First-principles data

polar orthorhombic (Pca21) ZrO2 with Ca on 3.12% of the cation sites and compensating vacancies on 1.56% of the O sites ((001) film at -1% biaxial strain, one quasi-random Zr31CaO63 cell, single domain, axis 1 the long one and 3 along the polarization as counted from fluorite) was studied in DFT-LDA (remark: not checked against measurements), where its elastic constant C44 equals 83 GPa, its elastic constant C55 equals 88 GPa and its elastic constant C66 equals 124 GPa. Within r2SCAN+rVV10, a free-standing (11-20) film of 6 cation layers cut from α (corundum, R-3c) Al2O3 (indexed on a 4.8 × 4.8 × 13.0 Å cell, with 2 × (O replaced by NH) on each face per 36 Å² cell) (remark: not checked against measurements; sensitive to the arrangement of H; the k-mesh can miss a band edge) is found to have an electron affinity (from the bulk band edge, mean of both faces) of -0.55 eV. bond breaking in a free SiS molecule to give neutral Si and S atoms was studied in ωB97M-V//ωB97X-D3(BJ) (remark: not checked against measurements), where its bond dissociation energy at 0 K equals 6.39 eV. Within DFT (PBEsol), P substitution for Si at the (114)[1-10] symmetric tilt GB in C11b-type WSi2 (area per solute atom of 0.82 nm²) (remark: not checked against measurements) is found to have a Rice-Wang change in the work of separation per solute atom (negative if embrittling) (solute left where the cleavage finds it) of -0.61 eV. Within ωB97M-V//ωB97X-D3(BJ), the gas-phase dissociation nOctSH⁻ (in loosely held pieces) → CH3CH2CH2CH2CH2CH2CH2CH2S⁻ + H (parent molecule: 1-octanethiol) (remark: not checked against measurements; the ion is at best metastable) is found to have a dissociation energy at 0 K of 1.19 eV. Within LAK on r2SCAN geometries, SiGe (F-43m) at a substitutional Tl doping level of 3.7×10²⁰ cm⁻³ (Ge-site dopant fraction x = 1.56%) (ordered alloy, neutral dopants in a periodic supercell, undoped r2SCAN lattice parameters, without SOC) (remark: the same calculation in HSE06 missed its lab check) is found to have a theoretical change in the band gap on doping (between the host-like band edges) of -0.123 eV. the S + Se system (two neutral atoms in free space) (lowest state identified, atoms colliding head-on, vs. initial relative kinetic energy) was studied in scalar-relativistic Hartree-Fock (remark: not checked against measurements), where its distance of closest approach (at 1000 eV) equals 0.515 Å and its distance of closest approach (at 3000 eV) equals 0.3394 Å. Within r2SCAN+rVV10, the reaction Hf(NMe2)4 → C8H23HfN4* + H* (by C-H scission; Hf(NMe2)4 = tetrakis(dimethylamido)hafnium) at a full inhibitor layer of ethanol (bound by EtOH → C2H5O* + ½ H2; 4.7 per nm²), less one molecule per cell, on bare Cu(111) (1.48 nm² cell) (remark: not checked against measurements; from a constrained structure, not a true saddle; the inhibitors move aside, over an unknown barrier) is found to have a transition-state energy (relative to the separated reactants) of 0.35 eV and an activation barrier (from the adsorbed state) of 1.34 eV. Within B2GP-PLYP-D3(BJ)//ωB97X-D3(BJ), the gas-phase dissociative ionization e⁻ + Si(iPr)Cl2 → Si(iPr)Cl + Cl⁺ + 2 e⁻ (remark: not checked against measurements) is found to have a thermochemical threshold energy at 0 K of 16.31 eV. The reaction RhCl2(CO)2* → RhCl2(CO)2(g) at the added Rh atom (originally bonded to 3 Rh) on (111) surface of rhodium with one adatom (surface unit cell of 1.55 nm²) was studied in RPBE//r2SCAN+rVV10 (remark: not checked against measurements; its electronic state is in doubt; r2SCAN+rVV10's magnetism here may be an artefact), where its desorption energy of the etch product equals 3.07 eV. Within rev-vdW-DF2 on r2SCAN+rVV10 geometries, one Ar atom on free-standing monolayer 1H-WS2 with two S vacancies, one in each face and as close as they can be (remark: r2SCAN+rVV10 missed its lab check on the few such cases measured) is found to have an adsorption energy (in its physisorption well, negative if bound) of -0.141 eV. Within LAK ΔSCF on r2SCAN geometries, an O atom (neighbours Ga at 1.91 Å (which has 4 O), In at 2.18 Å (5 O), In at 2.29 Å (6 O), In at 2.36 Å (6 O); 3.76 Å from the defect) at an O vacancy (charge +2; the missing O was bonded to 2 In and 2 Ga; nearest metals In at 2.2 Å, Ga at 2.4 Å, In at 2.5 Å, Ga at 2.6 Å and Ga at 3.4 Å) in amorphous In-Ga-O with In:Ga = 3:1 (remark: not checked against measurements; a learned potential made the glass; includes a lasting rearrangement of the glass; without the cell's charged background, about 0.2 eV higher per unit of positive charge) is found to have a core-level O 1s binding-energy shift (relative to its element's mean in the defect-free film) of 0.62 eV. Within rev-vdW-DF2, the reaction Mo(N(CH3)2)(NH)* → Mo(NH)* + N(CH3)2* on Mo/N-terminated β-Mo2N(001) (remark: this method missed its lab check) is found to have an activation barrier from the adsorbed reactant of 1.67 eV. Within rev-vdW-DF2//r2SCAN+rVV10, HfCl4 adsorbed on a full inhibitor layer of bis(dimethylamino)dimethylsilane (bound by SiMe2(NMe2)2 → SiC6H17N2* + ½ H2; 2.0 per nm²), less one molecule per cell, on pristine Mo(110) (1.54 nm² surface unit cell) (remark: not checked against measurements) is found to have a molecular adsorption energy (negative if bound) of -2.64 eV. Within r2SCAN meta-GGA, hydrogen displaced off-center from the silicon lattice site in Mo3Si (space group No. 223) (remark: not checked against measurements) is found to have a formation energy relative to that of H's most stable site (extreme Mo-rich limit, where a native defect costs no energy) of 0.21 eV, a formation energy relative to that of H's most stable site (extreme Si-rich limit, where a native defect costs no energy) of 3.14 eV and a formation energy relative to that of H's most stable site (chemical potentials midway between their two extremes) of 1.67 eV. A Co atom occupying a C lattice site in 4H-SiC (2a site, CN = 4 (Si), d_avg = 1.89 Å) was studied in HSE06 hybrid DFT (remark: a charge may not be stable; this method missed its lab check on levels), where its emission width at 300 K (hole capture at charge 0) equals 0.48 eV. Interstitial H next to interstitial H in zinc-blende InP (space group F-43m) (charge 0) was studied in r2SCAN meta-GGA (remark: such values missed their lab check, which had only other elements; one k-point can split like atoms by about 0.3 eV), where its initial-state In 3d binding-energy shift from the perfect crystal (mean over 4 atoms 2.6 Å from the defect's centre) equals 0.06 eV, its initial-state P 2p binding-energy shift from the perfect crystal (mean over 2 atoms 2.9 Å from the defect's centre) equals 0.00 eV, its initial-state P 2p binding-energy shift from the perfect crystal (mean over 4 atoms 3.0 Å from the defect's centre) equals -0.04 eV and its initial-state In 3d binding-energy shift from the perfect crystal (mean over 4 atoms 4.9 Å from the defect's centre) equals 0.00 eV. An O atom (bonded to 1 In and 3 Ga at 1.85 to 2.61 Å) in amorphous In-Ga-Zn oxide (In:Ga:Zn = 1:2:1) (defect-free, quenched sample 1) was studied in HSE06 on r2SCAN geometries (remark: such values missed their lab check; a learned potential made the glass), where its quadrupole coupling C_Q of ¹⁷O equals 4.52 MHz. Within r2SCAN on HSE06 geometries, Y on Si's site in beta-Si3N4 (space group P63/m) (charge -2, spin 1/2, about Cs symmetry, nucleus: N with 3 Si at 1.71 to 1.76 Å, 3.25 Å from the atom with the most spin) (remark: this charge is never the stable one) is found to have a quadrupole coupling eQVzz/h of ¹⁴N of -1.88 MHz and a net spin on the atom (in its Voronoi cell) of 0.079 electrons. Within rev-vdW-DF2, Zn on Ga's site in free-standing monolayer GaSe (remark: not checked against measurements) is found to have a formation energy when neutral (from hcp Zn and solid Ga) of 0.85 eV. A free-standing 2.35 nm thick (0001) film of Ru (space group P63/mmc) (11 atomic layers, 300 K, current along [11-20]) was studied in PBEsol + non-self-consistent spin-orbit coupling on rescaled r2SCAN geometries (remark: not checked against measurements), where its ballistic conductance per width equals 45.7 G₀/nm, its ballistic conductance per cross-sectional area equals 1.52 ×10¹⁵ S/m², its ratio to the bulk's ballistic conductance per area equals 1.04 and its ratio to the bulk's conductivity (at the same constant relaxation time) equals 0.928. the gas-phase reaction Al(CH3CH(CH2)CH3)2(N(CH3)2) → Al(CH3CH(CH2)CH3)(N(CH3)2)(CH3) + CH3CHCH2 was studied in r2SCAN-D4//PBE0-D3(BJ) (remark: the same calculation in ωB97M-V missed its lab check on main-group barriers), where its activation enthalpy at 298 K (one step) equals 154.8 kJ/mol. the surface reaction BHF_ads → BF_ads + H_ads on single-crystal Ir(211) was studied in rev-vdW-DF2 (remark: not checked against measurements), where its reaction energy (each species adsorbed separately) equals -1.58 eV. L12 Cu3Pd (space group No. 221) (r2SCAN lattice parameters and atomic positions) was studied in HSE06 + Boltzmann transport with a constant relaxation time (remark: the same calculation in r2SCAN missed its lab check on Hall coefficients for a constant mean free path), where its ordinary weak-field Hall coefficient at 295 K (negative if electron-like) equals -0.900 ×10⁻¹⁰ m³/C. the reactant complex of the gas-phase reaction Al(CH3CH(CH3)O)(CH3)2 + Si(OCH3)(OSiH3)3 → Al(CH3O)(CH3)2 + Si(OSiH3)3(OCH(CH3)2) (singlet; second reactant: a molecular model of a methoxy group; surface modeled: silica) was studied in ωB97X-D3(BJ), where its Si-O distance (bond that the reaction forms) equals 2.97 Å and its Si-O Mayer bond order (bond that the reaction forms) equals 0.00. Within r2SCAN meta-GGA, interstitial H near the interfaces of HfO2 over SiO2 on Si(001) (0.2 Å into the amorphous SiO2 from interface 1, the upper (001) face of Si against SiO2, bonded to 2 Si at charge +1, bonded to 1 Si at charge -1, Fermi level at the VBM of Si, against H2 molecules) (remark: one site in one model; its depth differs with its charge; not checked against measurements) is found to have a formation energy (charge +1) of 0.60 eV. A surface Ga atom (bonded to 3 O, and to N of the adsorbate; 1.9 Å below the adsorbate-free surface's top heavy atom) beside reacted Ti(NMe2)4 (split into C6H18N3Ti (on O and Zn) and C2H6N (on Ga)) on clean a-InGaZnO4 slab (coverage 0.86 × 10¹⁴ cm⁻²) was studied in r2SCAN ΔSCF on r2SCAN+rVV10 geometries (remark: its lab check passed, but had no case like this; one small patch, and a learned potential made the glass; other products may be lower), where its core-level Ga 2p3/2 binding-energy shift (relative to the substrate's own line) equals -0.26 eV, its initial-state part of the Ga 2p3/2 shift (relative to the substrate's own line) equals -0.31 eV and its final-state (screening) part of the Ga 2p3/2 shift (relative to the substrate's own line) equals 0.05 eV. The reaction O-H* + HfCp(NMe2)3 → O-Hf(C5H5)(NMe2)2* + HNMe2 (HfCp(NMe2)3 = (cyclopentadienyl)tris(dimethylamido)hafnium) at a full inhibitor layer of bis(dimethylamino)dimethylsilane (bound by SiMe2(NMe2)2 + H* → SiC4H12N* + C2H7N; 1.7 per nm²) on amorphous HfO2 with 6.7 OH per nm² (1.19 nm² cell) was studied in HSE06-D3(BJ)//r2SCAN+rVV10 (remark: not checked against measurements; a product has no bond to the surface, and might desorb; a surface atom is drawn up, over an unknown barrier; one patch of a glass that a learned potential made), where its reaction energy (from the separated reactants to the adsorbed products) equals -0.08 eV and its reaction energy (from the separated reactants to the separated products) equals 0.08 eV. the gas-phase abstraction Ir(MeCp)(cod) + H → Ir(cyclo[C(CH2)CHCHCHCH])(cod) + H2 (cod: 1,5-cyclooctadiene) was studied in ωB97X-D3(BJ), where its C-H distance (reacting bond in the first reactant) equals 1.10 Å, its C-H Mayer bond order (reacting bond in the first reactant) equals 0.96, its Hirshfeld charge on the Ir in the first reactant equals 0.19 e and its Hirshfeld charge on the C at the reaction site in the first reactant equals -0.11 e. F⁻-induced Si-O bond rupture with NH4⁺ present in the Si(OH)2F-OSiH3 cluster model of SiO2 in aqueous media (3 additional explicit water molecules, 1 M preassociated etchant, associative pathway) was studied in PBE0-D3(BJ)/SMD//B3LYP-D4 (remark: this method missed its lab check), where its Gibbs energy of the reactant complex relative to the separated reactants (25 °C) equals -0.1 kJ/mol, its Gibbs energy of the first transition state relative to the separated reactants (Si-F forms, 25 °C) equals 29.0 kJ/mol, its Gibbs energy of the intermediate relative to the separated reactants (adduct, 25 °C) equals 6.2 kJ/mol, its Gibbs energy of the second transition state relative to the separated reactants (Si-O breaks, 25 °C) equals 60.4 kJ/mol and its Gibbs energy of the product complex relative to the separated reactants (25 °C) equals 13.1 kJ/mol. Pca2₁ HfO2 with 3.12% Sr on cation sites, compensated by vacancies on 1.56% of O sites (fully relaxed, one Hf31SrO63 special quasirandom structure (SQS), single-domain, x_1 along the long axis and x_3 along P, with P referenced to fluorite) was studied in DFT-LDA (remark: not checked against measurements), where its piezoelectric constant d33 equals -2.6 pm/V, its piezoelectric constant d31 equals -1.0 pm/V, its piezoelectric constant d32 equals -2.4 pm/V, its piezoelectric constant d15 equals -1.6 pm/V, its piezoelectric constant d24 equals 6.8 pm/V and its piezoelectric constant d33,f of a clamped film (along c) equals -3.81 pm/V. C2/m β-Ga2O3 as a free-standing (001) film of 8 cation layers (indices in the a, b, c = 12.2, 3.0, 5.8 Å setting, adsorbate-free) was studied in r2SCAN+rVV10 (remark: not checked against measurements), where its spacing between cation layers 1 and 2 (counted from the surface, mean of both faces) equals 2.755 Å, its spacing between cation layers 2 and 3 (counted from the surface, mean of both faces) equals 2.989 Å, its spacing between cation layers 3 and 4 (counted from the surface, mean of both faces) equals 2.711 Å and its spacing between cation layers 4 and 5 (counted from the surface, mean of both faces) equals 2.931 Å.